According to hybrid DFT (HSE06), the B$_{C}$–B$_{C}$ center in 3C-silicon carbide (space group F$\bar{4}$3m) (3C polytype, charge -1, spin 1/2, about C2v symmetry, nucleus: Si with 3 C at 1.89 to 1.90 Å and 1 B at 1.92 Å, 1.92 Å from the atom with the most spin, mean of 4 alike) (remark: the isotropic part lacks core polarization) has a Si-29 contact hyperfine constant of 14.5 MHz and an anisotropic part b of the silicon-29 hyperfine interaction (where A∥ = a + 2b) of 0.43 MHz.
At the PBEsol on HSE06 geometries level, Zn on Si's site next to interstitial Cr in diamond cubic Si (space group Fd-3m) (charge -1, spin 5/2, about C3v symmetry, nucleus: Si with 4 Si at 2.36 Å, 4.53 Å from the atom with the most spin, mean of 3 alike) (remark: the isotropic part lacks core polarization) shows a Si-29 contact hyperfine constant of -5.22 MHz and an anisotropic part b of the silicon-29 hyperfine interaction (where A∥ = a + 2b) of -0.06 MHz.
According to r2SCAN on HSE06 geometries, the H$_{i}$–F$_{O}$ center in hafnon (hafnium silicate) (charge -1, spin 1/2, about C1 symmetry, nucleus: Si with 4 O at 1.62 to 1.63 Å, 2.98 Å from the atom with the most spin) (remark: this charge is never the stable one; the isotropic part lacks core polarization) has a Si-29 contact hyperfine constant of -8.94 MHz and an anisotropic part b of the silicon-29 hyperfine interaction (where A∥ = a + 2b) of -0.28 MHz.
At the hybrid DFT (HSE06) level, Cd$_{Si}$ in β-silicon nitride (charge 0, spin 1, about Cs symmetry, nucleus: Si with 4 N at 1.71 to 1.73 Å, 1.73 Å from the atom with the most spin, mean of 3 alike) (remark: the isotropic part lacks core polarization) shows a Si-29 contact hyperfine constant of 13.7 MHz and an anisotropic part b of the silicon-29 hyperfine interaction (where A∥ = a + 2b) of 0.19 MHz.
According to DD-PBE0 on HSE06 geometries, La on Zr's site next to La on Zr's site in ZrSiO4 (space group I41/amd) (charge +2, spin 2, about C2 symmetry, nucleus: Si with 4 O at 1.60 to 1.65 Å, 1.65 Å from the atom with the most spin, mean of 2 alike) (remark: the defect's images may have set the spin's place; the isotropic part lacks core polarization) has a Si-29 contact hyperfine constant of 6.84 MHz and an anisotropic part b of the silicon-29 hyperfine interaction (where A∥ = a + 2b) of -0.28 MHz.
At the PBEsol on HSE06 geometries level, Mn$_{Si}$ in zinc-blende Si$_{0.5}$Ge$_{0.5}$ (an ordered alloy, charge -1, spin 2, about Cs symmetry, nucleus: Si with 4 Ge at 2.39 to 2.41 Å, 3.94 Å from the atom with the most spin, mean of 2 alike) (remark: may be spin-contaminated; the isotropic part lacks core polarization) shows a Si-29 contact hyperfine constant of -5.03 MHz and an anisotropic part b of the silicon-29 hyperfine interaction (where A∥ = a + 2b) of 0.18 MHz.
According to PBEsol on HSE06 geometries, Ga on Si's site next to Sn on Si's site in alpha-quartz SiO2 (space group P3221) (charge 0, spin 1/2, about C1 symmetry, nucleus: Si with 4 O at 1.59 to 1.62 Å, 3.34 Å from the atom with the most spin) (remark: the isotropic part lacks core polarization) has a Si-29 contact hyperfine constant of 3.04 MHz and an anisotropic part b of the silicon-29 hyperfine interaction (where A∥ = a + 2b) of -0.31 MHz.
According to DD-PBE0 on HSE06 geometries, Ca on Al's site next to Si on Al's site in wurtzite AlN (space group P63mc) (charge +1, spin 1/2, about C1 symmetry, nucleus: Si with 4 N at 1.72 to 1.79 Å, part of the defect, 5.26 Å from the atom with the most spin) (remark: the isotropic part lacks core polarization) has a Si-29 contact hyperfine constant of -0.04 MHz and an anisotropic part b of the silicon-29 hyperfine interaction (where A∥ = a + 2b) of -0.11 MHz.
According to DD-PBE0 on HSE06 geometries, the P$_{Si}$–Al$_{Si}$ center in sinoite (disilicon dinitride oxide) (charge +1, spin 1/2, about C1 symmetry, nucleus: Si with 1 O at 1.62 Å and 3 N at 1.70 to 1.76 Å, 1.76 Å from the atom with the most spin) (remark: the isotropic part lacks core polarization) has a Si-29 contact hyperfine constant of 26.8 MHz and an anisotropic part b of the silicon-29 hyperfine interaction (where A∥ = a + 2b) of 0.19 MHz.
At the hybrid DFT (HSE06) level, the Si$_{B}$–Mg$_{B}$ center in hexagonal boron nitride (at the measured lattice, charge +1, spin 1/2, about C1 symmetry, nucleus: Si with 4 N at 1.63 to 1.99 Å, part of the defect, 4.05 Å from the atom with the most spin) (remark: the isotropic part lacks core polarization) shows a Si-29 contact hyperfine constant of -9.47 MHz and an anisotropic part b of the silicon-29 hyperfine interaction (where A∥ = a + 2b) of -2.39 MHz.